DFT results

Formula; Space group; System; Theory; Remark; Surface energy [J/m2]
CoAg3Al3; R3m; (11-20) surface, 7.1 Å film; r2SCAN meta-GGA; -; 1.07
Sc6PtSe5; C2/m; (010) surface, 17.2 Å film; PET-MAD-S 1.6 (machine-learned potential); -; 0.79
(110) cubic titanium rhodium arsenide TiRhAs surface; F-43m, cubic; 4.1 Å film; DFT (PBEsol); -; 1.85
(10-10) hexagonal magnesium lanthanum germanide Mg₆La₂Ge₃ surface; P-62m, hexagonal; 7.1 Å film; DFT (PBEsol); -; 0.98
(001) tetragonal Pd-Ni-Cu compound PdNi₄Cu₄ surface; I4/mmm, tetragonal; 5.3 Å film; HSEsol; doubtful: it includes the strain energy of another functional's geometry; 1.46
(101) tetragonal Sc-Co-Ag compound Sc₅CoAg₄ surface; P4/mmm, tetragonal; 9.6 Å film; r2SCAN meta-GGA; -; 1.50
(110) tetragonal Rh-Pt-Al compound Rh₃PtAl₄ surface; P4/mmm, tetragonal; 4.1 Å film; HSE06 hybrid DFT; doubtful: it includes the strain energy of another functional's geometry; 1.98
(001) cubic V₄SbSe₈ surface; F-43m, cubic; 15.3 Å film; PET-OMat-S (machine-learned potential); -; 0.10
V6Mo; R-3; (11-20) surface, 16.7 Å film; vdW-DF-cx; doubtful: it includes the strain energy of another functional's geometry; 3.24
(11-20) rhombohedral Ba₄SSe₃ surface; R-3m, rhombohedral; 6.9 Å film; r²SCAN+D4; -; 0.79
(110) tetragonal Ti-Co-Cu compound Ti₂CoCu surface; P4mm, tetragonal; 4.3 Å film; r2SCAN meta-GGA; -; 1.96
BaZn2AlSn; I4mm; (100) surface, 6.9 Å film; PET-MAD-S 1.6 (machine-learned potential); -; 0.78